First-principles data

At the r2SCAN level, SrZn2Ge2 in P4/nmm shows an interband ε2 (0.5 eV) of 29, an interband ε2 (0.75 eV) of 19, an interband ε2 (1 eV) of 12, an interband ε2 (1.25 eV) of 7.0, an interband ε2 (1.5 eV) of 5.9 and an interband ε2 (2 eV) of 18.
At the r2SCAN level, CaIrGa in Pnma shows an interband ε2 (0.5 eV) of 47, an interband ε2 (0.75 eV) of 33, an interband ε2 (1 eV) of 27, an interband ε2 (1.25 eV) of 26, an interband ε2 (1.5 eV) of 22 and an interband ε2 (2 eV) of 24.
According to r2SCAN, ordered In0.5Ga1.5Sn in Cmcm has an interband ε2 (3 eV) of 9.4 and an interband ε2 (5 eV) of 3.1.
According to r2SCAN, ordered Ba0.5Sr0.5Sn2 in F-43m has an interband ε2 (0.5 eV) of 299, an interband ε2 (0.75 eV) of 158, an interband ε2 (1 eV) of 59, an interband ε2 (1.25 eV) of 29, an interband ε2 (1.5 eV) of 17 and an interband ε2 (2 eV) of 11.
According to r2SCAN, Sc2SiAs in Cmcm has an interband ε2 (0.5 eV) of 20, an interband ε2 (0.75 eV) of 18, an interband ε2 (1 eV) of 16, an interband ε2 (1.25 eV) of 17, an interband ε2 (1.5 eV) of 17 and an interband ε2 (2 eV) of 13.
According to r2SCAN, WNiPt2 in Pmmm has an interband ε2 (3 eV) of 22 and an interband ε2 (5 eV) of 8.8.
At the r2SCAN level, Sc4PtAg2In in R-3m shows an interband ε2 (0.5 eV) of 54, an interband ε2 (0.75 eV) of 33, an interband ε2 (1 eV) of 21, an interband ε2 (1.25 eV) of 17, an interband ε2 (1.5 eV) of 15 and an interband ε2 (2 eV) of 12.
According to r2SCAN, Ti5Zn2Ga in I4/mmm has an interband ε2 (0.5 eV) of 57, an interband ε2 (0.75 eV) of 50, an interband ε2 (1 eV) of 37, an interband ε2 (1.25 eV) of 30, an interband ε2 (1.5 eV) of 27 and an interband ε2 (2 eV) of 21.